Simulation summary

[optB88-vdW on rev-vdW-DF2 geometries] adsorbate-free RuO2(110), ordered monolayer of the thiol C18H38S (R-SH → RS* + H*, R = octadecyl, H* on a surface anion) (remark: not checked against measurements; r2SCAN+rVV10's magnetism here may be an artefact; a small difference, which magnifies errors; at one density or more, without spin, though the layer may be magnetic): incremental reaction energy per added molecule (2.55 → 3.40 nm⁻², negative if exothermic) = -3.3 eV, incremental reaction energy per added molecule (3.40 → 5.10 nm⁻², negative if exothermic) = -3.3 eV
[BEEF-vdW on rev-vdW-DF2 geometries] bare monoclinic ZrO2(-111), ordered monolayer of the carboxylic acid C7HF5O2 (R-COOH → RCOO* + H*, R = pentafluorophenyl, H* on a surface anion) (remark: not checked against measurements; a small difference, which magnifies errors): incremental reaction energy per added molecule (2.25 → 3.38 nm⁻², negative if exothermic) = -2.3 eV
[r²SCAN+rVV10 on rev-vdW-DF2 geometries] (110) face of bare tantalum, ordered monolayer of the carboxylic acid C7HF5O2 (R-COOH → RCOO* + ½ H2, R = pentafluorophenyl) (remark: not checked against measurements; a small difference, which magnifies errors; at one density or more, a carboxylate has bent over, and binds through its carbon too): incremental reaction energy per added molecule (3.26 → 3.72 nm⁻², negative if exothermic) = -2.3 eV, incremental reaction energy per added molecule (3.72 → 4.35 nm⁻², negative if exothermic) = -4.0 eV
[rev-vdW-DF2] bare Ir(111), ordered monolayer of the thiol C11H24OS (R-SH → RS* + ½ H2, R = 11-hydroxyundecyl) (remark: not checked against measurements; a thicker slab probably binds a little more strongly; a small difference, which magnifies errors): incremental reaction energy per added molecule (3.93 → 4.49 nm⁻², negative if exothermic) = -2.5 eV, incremental reaction energy per added molecule (4.49 → 5.24 nm⁻², negative if exothermic) = -1.1 eV
[BEEF-vdW on rev-vdW-DF2 geometries] H-terminated Si(111) (one H per surface Si atom), ordered monolayer of the alkene C13H27N (Si-H* + R-CH=CH2 → Si-CH2CH2R*, R = 11-aminoundecyl) (remark: not checked against measurements; a small difference, which magnifies errors): incremental reaction energy per added molecule (3.13 → 3.91 nm⁻², negative if exothermic) = -1.4 eV, incremental reaction energy per added molecule (3.91 → 5.21 nm⁻², negative if exothermic) = 2.4 eV
[rev-vdW-DF2] (111) face of bare rhodium, ordered monolayer of the amine C6H7N (R-NH2 → RNH2*, R = phenyl) (remark: not checked against measurements; a small difference, which magnifies errors): incremental reaction energy per added molecule (3.22 → 4.02 nm⁻², negative if exothermic) = -0.6 eV
[r²SCAN+rVV10 on rev-vdW-DF2 geometries] bare Pt(111), ordered monolayer of the thiol C10H5F17S (R-SH → RS* + ½ H2, R = 1H,1H,2H,2H-perfluorodecyl) (remark: not checked against measurements; a small difference, which magnifies errors): incremental reaction energy per added molecule (2.50 → 3.00 nm⁻², negative if exothermic) = -2.0 eV, incremental reaction energy per added molecule (3.00 → 3.75 nm⁻², negative if exothermic) = -1.9 eV
[BEEF-vdW on rev-vdW-DF2 geometries] Ta-terminated (0001) face of θ-TaN, ordered monolayer of the thiol C6H6S (R-SH → RS* + ½ H2, R = phenyl) (remark: not checked against measurements; the uncoated surface has a lower, rebuilt form; a small difference, which magnifies errors; at one density or more, a ring has leant over, and binds through its carbons): incremental reaction energy per added molecule (3.36 → 3.84 nm⁻², negative if exothermic) = -2.5 eV, incremental reaction energy per added molecule (3.84 → 4.48 nm⁻², negative if exothermic) = 0.4 eV
[rev-vdW-DF2] bare rutile TiO2(110), ordered monolayer of the carboxylic acid C12H22O2 (R-COOH → RCOO* + H*, R = undec-10-enyl, H* on a surface anion) (remark: not checked against measurements; sensitive to the slab's thickness; a small difference, which magnifies errors; at one density or more, not every molecule is bonded to the surface; at one density or more, protons moved, so the layer isn't quite the equation's product): incremental reaction energy per added molecule (3.49 → 5.23 nm⁻², negative if exothermic) = -1.6 eV
[r²SCAN+rVV10 on rev-vdW-DF2 geometries] (111) face of bare aluminum, ordered monolayer of the sulfonic acid C18H38O3S (R-SO3H → RSO3* + ½ H2, R = octadecyl) (remark: not checked against measurements; a thicker slab binds a little more weakly; a small difference, which magnifies errors): incremental reaction energy per added molecule (3.63 → 4.15 nm⁻², negative if exothermic) = -3.3 eV, incremental reaction energy per added molecule (4.15 → 4.84 nm⁻², negative if exothermic) = -3.2 eV
[optB88-vdW on rev-vdW-DF2 geometries] (111) face of bare gold, ordered monolayer of the alkyne C14H26 (R-C≡CH → RCC* + ½ H2, R = dodecyl) (remark: not checked against measurements; without the herringbone reconstruction; a small difference, which magnifies errors): incremental reaction energy per added molecule (3.92 → 4.58 nm⁻², negative if exothermic) = -1.2 eV, incremental reaction energy per added molecule (4.58 → 5.49 nm⁻², negative if exothermic) = -1.1 eV
[BEEF-vdW on rev-vdW-DF2 geometries] bare rutile SnO2(110), ordered monolayer of the phosphonic acid C12H24F3O3P (R-PO(OH)2 → RPO3H* + H*, R = 12,12,12-trifluorododecyl, H* on a surface anion) (remark: not checked against measurements; sensitive to the slab's thickness; a small difference, which magnifies errors; at one density or more, a proton has passed between the heads, so the equation gives their average form; at one density or more, protons moved, so the layer isn't quite the equation's product): incremental reaction energy per added molecule (2.33 → 3.11 nm⁻², negative if exothermic) = -2.4 eV